We ran DFT-HSE06 on V2CrMo (P4/mmm) and found that its atomic volume is 13 Å3/atom.